Computed values

optB88-vdW//rev-vdW-DF2 run on dissociation step *Rh(C2H4)F5 → *RhF5 + *C2H4 on the (110) facet of RhAl terminated by both Al and Rh (remark: the same calculation in rev-vdW-DF2 missed its lab check; only an estimate, as no saddle converged; further bonds break past the saddle) finished: E_TS − E_IS, with the adsorbed reactant as initial state = 1.08 eV